We ran HISS on Sr2Pt3AgSn4 in P-4m2 and found that its density of states within about 0.4 eV of the Fermi energy is 0.349 states/eV per atom.
We ran PET-OMAD-S (machine-learned potential) on the (101̄1) face of yttrium selenide (Y₃Se₂) in R3̄c (t_film = 14.2 Å) and found that its surface formation energy is 0.88 J/m^2.
We ran HSE on germanium incorporated on the gallium sublattice in barium indium gallium oxide (Ba₂InGaO₅) in Ima2 (substitution level 1/4) and found that its computed max. energy gap near EF is 2.505 eV and its computed HOMO-LUMO gap is 0.000 eV.
When the (100) face of LaIrPdGa₂ intermetallic in P4/nmm (t_film = 4.3 Å) is calculated with GGA-PBEsol, the surface formation energy is 1.18 J/m^2.
We ran GGA-PBEsol on the (110) face of Mg₃Au₂In intermetallic in Pmc2₁ (t_film = 4.0 Å) and found that its work function φ is 3.83 eV.
We ran r²SCAN on titanium incorporated on the niobium sublattice in a sheet of NbAsSe₅ (substitution level 1/4) and found that its unit-cell parameter a is 3.612 Å, its b lattice parameter is 10.98 Å, its thickness between the outermost atoms is 7.511 Å, its average distance from the dopant site to its 8 nearest neighbors is 2.670 Å and its relative change in area per atom is -0.021 %.
When lanthanum incorporated on the zirconium sublattice in ZrNbO₄F in P222₁ (substitution level 1/4) is calculated with mTASK, the net spin magnetisation per cell is 1 μ_B and the largest atomic spin magnetic moment is 0.141 μ_B.
When the (010) face of Y₆BSe₃S₂ in C2/m (t_film = 17.6 Å) is calculated with MVS, the computed band gap is 0.00 eV.
We ran SCAN+rVV10 on Sr₃HfFeRuO₉ in P3m1 and found that its computed band gap is 0.00 eV.
We ran HSE on Np in P4/nmm and found that its computed band gap is 0.00 eV. In experiments on Np (P4/nmm), the band gap is 0 eV (β, metallic, no gap).
We ran HSE on rubidium incorporated on the cesium sublattice (14-fold site) in cesium copper arsenide (Cs₅CuAs₂) in R3̄m (substitution level 1/20) and found that its unit-cell parameter a is 6.252 Å, its c is 28.12 Å, its average distance from the dopant site to its 14 nearest neighbors is 4.046 Å and its change in average atomic volume is -0.349 %.
When a neutral yttrium self-interstitial in yttrium uranium oxide (Y₆UO₁₂) in R3̄ (simulation box of 38 atoms) is calculated with PBEsol+SOC (remark: doubtful: the moment doesn't fit the electron count, so bands are partly filled on this k-mesh), the computed max. energy gap near EF is 2.674 eV and the computed HOMO-LUMO gap is 0.000 eV.
When fluorite-type NpH₂ is calculated with MACE-MPA-0 (machine-learned potential) (remark: not the ground state), the polycrystalline P-wave velocity is 2.632 km s⁻¹, the transverse wave speed cT in a polycrystalline solid is 1.164 km s⁻¹ and the Debye temperature derived from elastic moduli is 170.2 K.
When neutral antisite zinc on the nickel sublattice in ScNiZn₃ intermetallic in Pm3̄m (30-atom supercell, referenced to the pure elements) is calculated with PET-OMat-S (machine-learned potential), the formation enthalpy is 0.33 eV.
We ran SOGGA11 on neutral antisite gallium on the aluminum sublattice (site 2 of 2) in gallium aluminum antimonide (GaAlSb₂) in C222 (24-atom supercell, referenced to the pure elements) and found that its formation enthalpy is 0.40 eV.
When arsenic incorporated on the selenium sublattice in Ga₂Se₂Te in I4₁md (substitution level 1/12) is calculated with r²SCAN, the unit-cell parameter a is 7.317 Å, the c is 10.91 Å, the average distance from the dopant site to its 3 nearest neighbors is 2.440 Å and the change in average atomic volume is 0.043 %.